DFT results

Formula & Case & Theory & Remark & Energy change from the bare film (per O replaced by NH, taking up NH3 and giving off H2O, negative if favorable) [eV] \\
\hline
a free-standing (100) film of 8 cation layers cut from tetragonal (P42/nmc) Hf0.5Zr0.5O2 & indexed on a 3.6 × 3.6 × 5.2 Å cell, Hf and Zr in alternate planes, with 1 × (O replaced by NH) on each face per 37 Å² cell & one-shot HSE06 on r²SCAN+rVV10 orbitals and geometries & not checked against measurements; the bare film is only metastable; it may have no barrier to the lower form; only metastable & 0.755 \\